Mg2SnO2Se2 (space group Cm) | DFT-PBE (remark: doubtful: it includes the strain energy of another functional's geometry) | formation energy from the elements: -1.37 eV per atom
orthorhombic BiF3 | DFT-HSE06 | calculated Eg^dir: 5.956 eV